Computed values

At the GFN1-xTB (tight binding) level, cubic BeSe2 (Pa-3) (at 2 GPa) shows an enthalpy relative to the Pnnm phase of -12.33 meV/atom.
At the HSE level, monoclinic In2Se (C2/m) (at 4 GPa) (remark: doubtful: it includes the strain energy of another functional's geometry) shows an enthalpy relative to the Pnnm phase of -65.73 meV/atom.